First-principles data

| formula | space group | theory | r2SCAN electron-phonon coupling strength |
|---|---|---|---|
| Hf$_3$NbTc$_2$Ge$_3$ | Amm2 | linear response in r²SCAN | 0.73 |
| RaBaPt2 | P-6m2 | linear response in r²SCAN | 0.11 |